First-principles data

Q: What does DFT (PBEsol) give for the (010) face of B4 Mn1 [No. 58] (slab thickness = 10.7 Å) (remark: doubtful)?
A: The density of states within about 0.2 eV of the Fermi level is 0.331 states/eV per atom and the spin polarisation near the Fermi level is 19.39 %.

Q: What does DFT (PBEsol) give for AlB2-type MgB<sub>2</sub> [No. 191]?
A: The density of states within about 0.2 eV of the Fermi level is 0.233 states/eV per atom and the mean Fermi velocity is 8.424 10⁵ m/s.

Q: What does DFT (PBEsol) give for the (11-20) face of Cu1 Ga1 La1 Ni1 [No. 160] (slab thickness = 4.2 Å)?
A: The density of states within about 0.2 eV of the Fermi level is 0.998 states/eV per atom.

Task: estimate the r2SCAN meta-GGA result for TaPt3Ni [C2/c].
Answer: density of states within about 0.2 eV of the Fermi level 0.836 states/eV per atom

Task: estimate the HSE06 hybrid DFT result for Ba1 In4 Sb2 [No. 12].
Answer: density of states within about 0.2 eV of the Fermi level 0.242 states/eV per atom

Task: estimate the DFT (PBEsol) result for the (010) face of N1 Ti1 Zr1 [No. 12] (slab thickness = 9.5 Å).
Answer: density of states within about 0.2 eV of the Fermi level 0.855 states/eV per atom

Q: What does DFT (PBEsol) give for the (11-20) face of Pd2 Te3 [No. 166] (slab thickness = 6.0 Å)?
A: The density of states within about 0.2 eV of the Fermi level is 0.586 states/eV per atom.

Q: What does r2SCAN+SOC give for the (110) surface of Cs2TaBr6 [Fm-3m] (15.1 Å film)?
A: The density of states within about 0.2 eV of the Fermi level is 1.032 states/eV per atom.